Computed values

intermetallic Mg3La in P6_3/mmc, No. 194; SCAN+rVV10; theoretical band gap 0.0 eV; vs observed: Mg3La (Fm-3m): band gap 0 eV (a metal, no gap)
Cs3TaS2Se2 in Fmm2, No. 42, +2% biaxial strain in the (001) plane; hybrid DFT (HSE06); lattice constant a 10.99 Å; lattice constant b 13.66 Å; lattice constant c 8.814 Å; density 4.025 g/cm³; mean distance to the nearest neighbour 2.785 Å; shortest distance from S to its first shell of neighbours 2.253 Å
magnesium scandium aluminum oxide MgScAlO4 in R3m, No. 160; DFT-PBEsol; formation energy -3.2 eV/atom
K4GaI5 in I4; DFT (r2SCAN); lowest optical phonon at the zone centre (negative if imaginary) 30.44 cm⁻¹; mean electronic relative permittivity 3.226; long-wavelength refractive index (mean over directions) 1.796; birefringence (extraordinary less ordinary index) 0.009
intermetallic YMnPb in P6_3/mmc, No. 194, on the lattice of ScMnPb; DFT (r2SCAN); lowest optical phonon at the zone centre (negative if imaginary) 74.90 cm⁻¹
Sr4O3F2 in C2/m, No. 12; DFT (r2SCAN) (remark: without LO-TO splitting); highest zone-center phonon frequency 413 cm-1
gallium sulfide Ga2S3 in C2/m, No. 12; rVV10; lowest optical phonon at the zone centre (negative if imaginary) 32.63 cm⁻¹
chalcopyrite MgSiN2 in I-42d, No. 122; hybrid DFT (HSE06); lowest optical phonon at the zone centre (negative if imaginary) 300.5 cm⁻¹
strontium lead tin oxide SrPbSn2O6 in R3, No. 146, +1.6% uniaxial strain along [0001], other dimensions held; DD-r2SCANH+SOC; theoretical band gap 4.4 eV
titanium zinc indium oxide Ti4ZnInO2 in P-6m2, No. 187, +2.4% biaxial strain in the (10-10) plane, other dimensions held; DFT (r2SCAN); theoretical band gap 0.0 eV
intermetallic MgTaRh2 in Fm-3m, No. 225; PBEsol+DMFT; largest lasting moment of a d shell in the paramagnet 0.081 μB; largest instantaneous moment of a d shell 1.172 μB; mass enhancement of the quasiparticles 1.082
iron platinum rhodium germanide FePtRhGe in F-43m, No. 216; HISS (remark: doubtful); volume 14 Å³/atom